Calculated properties

Compound	Case	Functional	Remark	Result
O-precovered Ru(0001) (θ = 0.25 ML, hcp hollows, 2×2 structure)	inhibitor layer of aniline (bound by aniline → C6H6N* + ½ H2), 1.76 nm² cell	optB88-vdW//r2SCAN+rVV10	r2SCAN+rVV10 missed its lab check on layers' densities and losses	differential reaction energy per molecule between coverages of 0 and 0.6 nm⁻² -0.98 eV; differential reaction energy per molecule between coverages of 0.6 and 1.1 nm⁻² -1.03 eV; differential reaction energy per molecule between coverages of 1.1 and 1.7 nm⁻² -1.04 eV; differential reaction energy per molecule between coverages of 1.7 and 2.3 nm⁻² -0.97 eV; differential reaction energy per molecule between coverages of 2.3 and 2.8 nm⁻² -1.10 eV; differential reaction energy per molecule between coverages of 2.8 and 3.4 nm⁻² -1.33 eV
amorphous HfO2 with 6.7 OH per nm²	inhibitor layer of hexanethiol (bound by HexSH + OH* → C6H13S* + H2O), 1.19 nm² cell	optB88-vdW//r2SCAN+rVV10	r2SCAN+rVV10 missed its lab check on layers' densities and losses; one patch of a glass that a learned potential made	differential reaction energy per molecule between coverages of 0 and 0.8 nm⁻² -0.47 eV; differential reaction energy per molecule between coverages of 0.8 and 1.7 nm⁻² -0.48 eV; differential reaction energy per molecule between coverages of 1.7 and 2.5 nm⁻² -0.03 eV; differential reaction energy per molecule between coverages of 2.5 and 3.3 nm⁻² -0.26 eV
surface-hydroxylated alpha-Al2O3(0001) with bridged OH groups at an areal density of 15.3 nm⁻²	ordered monolayer of the aminosilane C8H21NSi (O-H* + R-SiMe2(NMe2) → O-SiMe2R* + HNMe2, R = butyl)	optB88-vdW on rev-vdW-DF2 geometries	not checked against measurements; a small difference, which magnifies errors	ΔE per added molecule (2.04 → 2.56 molecules/nm², ΔE < 0 favorable) -0.9 eV; ΔE per added molecule (2.56 → 3.41 molecules/nm², ΔE < 0 favorable) 2.7 eV
Cu (111), bare	inhibitor layer of benzenethiol (bound by PhSH → C6H5S* + ½ H2), 1.48 nm² cell	r2SCAN+rVV10	this method missed its lab check on layers' densities and losses; the full layer is bonded otherwise than a lone molecule	differential reaction energy per molecule between coverages of 4.7 and 5.4 nm⁻² -1.09 eV; differential reaction energy per molecule between coverages of 5.4 and 6.1 nm⁻² 2.75 eV
bare (110)-oriented tungsten surface	ordered monolayer of the carboxylic acid C9H18O2 (R-COOH → RCOO* + ½ H2, R = octyl)	optB88-vdW on rev-vdW-DF2 geometries	not checked against measurements; a small difference, which magnifies errors; at one density or more, a carboxylate has bent over, and binds through its carbon too	ΔE per added molecule (3.54 → 4.04 molecules/nm², ΔE < 0 favorable) -2.2 eV; ΔE per added molecule (4.04 → 4.72 molecules/nm², ΔE < 0 favorable) -3.8 eV
a-SiO2 (4.1 OH/nm²)	inhibitor layer of 1-hexene (bound by BuCHCH2 + H* → C6H13*), 1.45 nm² cell	optB88-vdW//r2SCAN+rVV10	r2SCAN+rVV10 missed its lab check on layers' densities and losses; one patch of a glass that a learned potential made; the slab has a lower form; this layer may not form	differential reaction energy per molecule between coverages of 0 and 0.7 nm⁻² -1.40 eV; differential reaction energy per molecule between coverages of 0.7 and 1.4 nm⁻² -1.16 eV; differential reaction energy per molecule between coverages of 1.4 and 2.1 nm⁻² -1.25 eV; differential reaction energy per molecule between coverages of 2.1 and 2.8 nm⁻² -1.14 eV; differential reaction energy per molecule between coverages of 2.8 and 3.4 nm⁻² -0.94 eV; differential reaction energy per molecule between coverages of 3.4 and 4.1 nm⁻² -0.19 eV